DFT results

PtCo2Nb (P4/mmm, #123) by r²SCAN -> log moment slope with log volume 2.62, hydrostatic bulk modulus 243 GPa
SnCsSbI6 (P312, #149) by r2SCAN+rVV10 -> mean Bader charge (Cs) 0.83 e, mean Bader charge (Sn) 1.00 e, mean Bader charge (Sb) 1.09 e, mean Bader charge (I) -0.49 e
FeGa2O4 (I41/amd) by r2SCAN+U -> elastic constant (C11) 308 GPa, elastic constant (C12) 99.8 GPa, elastic constant (C13) 159 GPa, elastic constant (C33) 272 GPa, elastic constant (C44) 102 GPa, elastic constant (C66) 31.0 GPa
sulphuric acid (H2SO4) (C2/c, #15) by HSE06 -> calculated band gap 8.4 eV
BiAuAs (P3m1, #156) by r²SCAN -> electrons per atom (filled shells, As 4s) 1.8, band centre from the Fermi level (filled shells, As 4s) -10.63 eV, electrons per atom (filled shells, As 4p) 3.6, band centre from the Fermi level (filled shells, As 4p) -3.02 eV
HgRa2F8 (Immm, #71) by r²SCAN -> states at the Fermi level 0.58 per eV per atom
CuPd12Fe6 (R-3, #148) by r²SCAN -> site moments (Fe) 3.37 μB
Zr3GeN (Cmcm, #63) by r²SCAN -> interband ε2 (3 eV) 12, interband ε2 (5 eV) 8.2